Computed values

At the DFT (r2SCAN) level, amorphous indium-aluminum oxide with a cation ratio of In:Al = 2:1 (remark: a learned potential made the glass; not checked against measurements) shows a share of linked metal-oxygen polyhedra that share a corner of 75 %, a share of linked metal-oxygen polyhedra that share an edge of 24 % and a share of linked metal-oxygen polyhedra that share a face of 1 %.

According to DFT (r2SCAN), 3:2:1 amorphous In-Ga-Zn oxide (In:Ga:Zn atomic ratio) (remark: a learned potential made the glass) has a share of linked metal-oxygen polyhedra that share a corner of 77 %, a share of linked metal-oxygen polyhedra that share an edge of 22 % and a share of linked metal-oxygen polyhedra that share a face of 1 %.